When NdFe2Ge2 [No. 139] is calculated with DFT (r2SCAN), the average on-site plus induced spin moment μs per Fe is 2.67 Bohr magnetons.
We ran r2SCAN+rVV10 shifted to the HSE06 gap on PdSnSe4 [No. 12] and found that its refractive index at 589 nm for light polarized at 5° to a is 3.56, its refractive index at 589 nm for light polarized along b is 4.32 and its refractive index at 589 nm nearly normal to the ab plane is 4.31.
We ran DFT (r2SCAN) on SrLa2Pd9 [No. 166] and found that its nearest-neighbour Pd–Pd distance is 2.70 Å, its shortest La–Pd distance is 3.07 Å and its shortest Sr–Pd distance is 3.14 Å.
When Rh2VO6 [P321] is calculated with DFT (r2SCAN), the Rh 4d electron count per atom (filled states) is 7.1, the mean energy of the filled rhodium 4d states measured from the Fermi level is -3.21 eV, the V 3d electron count per atom (filled states) is 2.9, the mean energy of the filled vanadium 3d states measured from the Fermi level is -4.47 eV, the O 2p electron count per atom (filled states) is 4.8 and the mean energy of the filled oxygen 2p states measured from the Fermi level is -4.43 eV.
When Ta2CoRhSn2 [No. 6] is calculated with DFT (r2SCAN), the effective mass of electrons is 1.50 m_0.
We ran DFT (r2SCAN) on PdPtZnIn [F-43m] and found that its bare intraband plasma frequency ħω_p is 8.00 eV, its ħω of the lowest plasmon is 12.03 eV, its plasmonic figure of merit −ε′/ε″ at 633 nm is 1.6, its percentage of solar radiation absorbed by an opaque slab is 26 %, its VLT (10 nm film) is 55 % and its average imaginary part of the interband relative permittivity (800–2500 nm) is 9.2.
We ran r2SCAN+U on Li4Mn3O7 [P-1] and found that its formation enthalpy is -2.16 eV atom⁻¹.
We ran r2SCAN+rVV10 shifted to the HSE06 gap on Cu2HgI3Br [No. 8] and found that its long-wavelength limit of the optical refractive index n∞ is 2.39, its ε_inf is 5.73, its n(589 nm) is 2.69, its long-wavelength birefringence is 0.124, its Δn(589 nm) is 0.261 and its direct absorption onset at α = 1 μm⁻¹ is 1.73 eV.
When K3NaZr2Te6 [C2/m] is calculated with r2SCAN+rVV10, the stiffness coefficient c44 is 21.0 GPa, the stiffness coefficient c55 is 20.6 GPa, the stiffness coefficient c66 is 18.6 GPa, the stiffness coefficient c15 is -7.3 GPa, the stiffness coefficient c25 is 8.0 GPa and the stiffness coefficient c35 is 1.0 GPa.
When Pd2MnSn [No. 225] is calculated with DFT (r2SCAN), the optical reflectivity R at 450 nm is 33 %, the optical reflectivity R at 550 nm is 36 %, the optical reflectivity R at 633 nm is 52 % and the optical reflectivity R at 650 nm is 55 %.
We ran DFT (r2SCAN) on ZnS [No. 156] and found that its mn* parallel to the (001) plane is 0.21 m_0 and its effective electron mass in the c direction is 0.23 m_0. In experiments on ZnS (wurtzite, P63mc), the electron mass is 0.28 m_e (in the basal plane) and the electron mass is 0.28 m_e (along c).
When HfTi2Ta [No. 123] is calculated with DFT (r2SCAN), the position of the reflectivity dip is 540 nm and the R at the reflectance dip is 40 %.
When CeMnI6 [No. 162] is calculated with r2SCAN+U+rVV10, the Ce magnetic moment is 0.12 Bohr magnetons and the Mn magnetic moment is 4.60 Bohr magnetons.
We ran DFT (r2SCAN) on Sc4CP2 [No. 55] and found that its density of states at the Fermi level is 0.58 per eV per atom.
We ran DFT (r2SCAN) on the 99Ru Mössbauer spectrum of La2RuSi3 [Fmmm] and found that its chemical isomer shift of Ru relative to ruthenium metal is -0.18 mm/s, its eQV_zz(Ru) is 1.21 mm/s, its electric field gradient (EFG) Vzz at ruthenium nuclei is 15.6 ×10²¹ V/m² and its Ru quadrupolar asymmetry parameter ηQ is 0.16.
We ran DFT (r2SCAN) on Hf4Ni7Ge6 [No. 229] and found that its unsigned on-site spin magnetic moment (Ni, w/ SOC) is 0.28 Bohr magnetons and its total ms (with SOC) is 2.55 μB per formula unit.
We ran DFT (r2SCAN) on Ca6Au2S [No. 14] and found that its PDOS(EF) of calcium 3d orbitals per eV per atom of Ca is 0.54, its PDOS(EF) of gold 5d orbitals per eV per atom of Au is 0.031 and its PDOS(EF) of sulfur 3p orbitals per eV per atom of S is 0.068.
When Ce2OsPt3Si4 [No. 115] is calculated with hybrid DFT (HSE06), the calculated VBM–CBM gap is 0.00 eV.
When CaRu2C2 [I4/mmm] is calculated with DFT (r2SCAN), the Im ε_inter at ħω = 0.5 eV is 26, the Im ε_inter at ħω = 0.75 eV is 19, the Im ε_inter at ħω = 1 eV is 12, the Im ε_inter at ħω = 1.25 eV is 11, the Im ε_inter at ħω = 1.5 eV is 10 and the Im ε_inter at ħω = 2 eV is 9.6.
When Ti3PtAl2N [No. 227] is calculated with DFT (r2SCAN), the shortest Ti–N distance is 2.14 Å and the shortest Pt–Al distance is 2.50 Å.
When NH4CrF4 [No. 135] is calculated with r2SCAN+U+rVV10 shifted to the HSE06 gap, the long-wavelength limit of the optical refractive index n∞ is 1.52, the ε_inf is 2.30, the n(589 nm) is 1.53, the long-wavelength birefringence is 0.019, the Δn(589 nm) is 0.020 and the Vd is 69.
When Tl2CdTiO4 [No. 31] is calculated with r2SCAN+rVV10, the avg. Bader charge (Tl) is 0.69 e, the avg. Bader charge (Cd) is 1.26 e, the avg. Bader charge (Ti) is 2.20 e and the avg. Bader charge (O) is -1.21 e.
When Ce3Ru2Au2Si4 [No. 71] is calculated with DFT (r2SCAN), the resistivity × MFP, worst axis is 42.5 ×10⁻¹⁶ Ω m².
When KHfO(AsO4) [No. 15] is calculated with r2SCAN shifted to the HSE06 gap, the long-wavelength limit of the optical refractive index n∞ is 1.78, the ε_inf is 3.16, the n(589 nm) is 1.80, the long-wavelength birefringence is 0.117, the Δn(589 nm) is 0.127 and the Vd is 47.
When Rb2HgPaCl6 [No. 146] is calculated with hybrid DFT (HSE06), the calculated VBM–CBM gap is 3.45 eV.
When Ba2Cu3VS6 [No. 15] is calculated with DFT (r2SCAN), the effective mass of conduction electrons along a direction inclined 3° to the reciprocal lattice vector a* is 3.7 m_0, the electron effective mass along [010] is 4.2 m_0 and the me* at 3° from c is 6.3 m_0.
We ran r2SCAN shifted to the HSE06 gap on Na2PbPuS4 [No. 10] and found that its long-wavelength limit of the optical refractive index n∞ is 2.64, its ε_inf is 6.95, its n(589 nm) is 2.73, its long-wavelength birefringence is 0.418, its Δn(589 nm) is 0.658 and its direct absorption onset at α = 1 μm⁻¹ is 1.17 eV.
When Zr2AuC [No. 63] is calculated with DFT (r2SCAN), the density of states at the Fermi level is 0.61 per eV per atom.
We ran r2SCAN+rVV10 on La6SnP2Se3 [No. 12] and found that its real part of the dielectric function at 633 nm is 4.2 and its imaginary part of the relative permittivity at 633 nm is 4.7.
We ran DFT (r2SCAN) on ScHf5Fe4 [No. 123] and found that its formation enthalpy is -0.07 eV atom⁻¹.
When double perovskite Mn2FeSbO6 is calculated with r2SCAN+U, the avg. Bader charge (Mn) is 1.54 e, the avg. Bader charge (Fe) is 1.96 e, the avg. Bader charge (Sb) is 3.04 e and the avg. Bader charge (O) is -1.35 e.
When Ba4Al3Si5 [P-6m2] is calculated with DFT (r2SCAN), the V/N is 27.3 Å^3/atom.